DFT results

gas-phase dissociative ionization e⁻ + ZnMe(NiPr2) → Zn(NiPr2) + CH3⁺ + 2 e⁻ | r2SCAN-D4//ωB97X-D3(BJ) (remark: not checked against measurements) | thermochemical onset at 0 K: 13.20 eV